DFT results

[PBEsol] cubic VOs [Pm-3m, #221]: density of states within about 0.4 eV of the Fermi energy = 1.236 states/eV per atom
[r2SCAN] orthorhombic Hf2WTiO8 [Imm2, #44], (100) surface plane, film thickness 10.0 Å: density of states within about 0.2 eV of the Fermi energy = 0.170 states/eV per atom
[r2SCAN] orthorhombic Ti2TaMoSi4 [Pmm2, #25], neutral Mo vacancy, 32 atoms per supercell, pure elements as reference: energy of formation = 2.0 eV
[HSE12s] NbMo2Al8 [C2/m], (100) surface, 13.6 Å film (remark: doubtful: it includes the strain energy of another functional's geometry): E_surf = 2.2 J/m^2